{"compound": "monoclinic hafnium dioxide", "space_group": "P2_1/c", "system": "Y_Hf-S_O associate, ground-state configuration in each charge state", "method": "HSE06", "remark": "not checked against measurements", "relaxation volume of the defect with charge +1, electron chemical potential at the VBM [Å³]": 15.9, "relaxation volume of the defect with charge +1, electron chemical potential at the CBM [Å³]": 16.0, "sensitivity of the defect formation energy to biaxial tensile strain in the (001) plane, charge state +1, electron chemical potential at the VBM [meV/%]": -289, "dE_f/dε (uniaxial stress ∥ [100], tensile ε > 0, q = +1, E_F = E_VBM) [meV/%]": -160}
{"compound": "gallium mononitride", "system": "In_Ga-B_Ga associate, ground-state configuration in each charge state", "method": "r2SCAN", "remark": "not checked against measurements", "V_rel (q = 0) [Å³]": -5.9, "strain derivative of the formation energy in charge state 0 under tensile biaxial strain in the (001) plane [meV/%]": 104, "strain derivative of the defect formation energy for uniaxial stress along [100] (tensile strain positive), charge state 0, minimum over defect orientations [meV/%]": 25, "strain derivative of the defect formation energy for uniaxial stress along [100] (tensile strain positive), charge state 0, maximum over defect orientations [meV/%]": 42}
{"compound": "4H-carborundum", "system": "pair made of vanadium replacing silicon and phosphorus replacing carbon, ground-state configuration in each charge state", "method": "DD-r²SCAN", "remark": "not checked against measurements", "relaxation volume of the defect with charge +1, electron chemical potential at the VBM [Å³]": 13.4, "relaxation volume of the defect with charge +1, electron chemical potential at the CBM [Å³]": 13.8, "sensitivity of the defect formation energy to biaxial tensile strain in the (001) plane, charge state +1, electron chemical potential at the VBM [meV/%]": -514, "rate of change of the formation energy with uniaxial-stress tensile strain along [100], q = +1, Fermi energy at the valence band edge, lowest value over orientations [meV/%]": -206, "upper limit over orientations of the formation energy vs. tensile strain slope, uniaxial stress along [100], charge +1, Fermi energy at the valence band edge [meV/%]": -203}
{"compound": "sapphire (aluminium oxide)", "system": "C_O-C_Al associate, ground-state configuration in each charge state", "method": "r2SCAN", "remark": "not checked against measurements", "relaxation volume of the defect with charge -1, electron chemical potential at the VBM [Å³]": 3.2, "relaxation volume of the defect with charge -1, electron chemical potential at the CBM [Å³]": -4.7, "sensitivity of the defect formation energy to biaxial tensile strain in the (001) plane, charge state -1, electron chemical potential at the VBM [meV/%]": -44, "rate of change of the formation energy with uniaxial-stress tensile strain along [100], q = -1, Fermi energy at the valence band edge, lowest value over orientations [meV/%]": -26, "upper limit over orientations of the formation energy vs. tensile strain slope, uniaxial stress along [100], charge -1, Fermi energy at the valence band edge [meV/%]": -10}